First-principles data

r²SCAN predicts that the (31-1) surface of cerium molybdenum carbide (Ce2Mo2C3) (C2/m, No. 12) (Mo-terminated, with Ce2C3 beneath) has a work function of 3.1 eV.
r²SCAN predicts that the (101) surface of intermetallic SrRhIrGa2 (I-4m2, No. 119) (Ga-terminated, with Rh beneath) has a work function of 4.4 eV.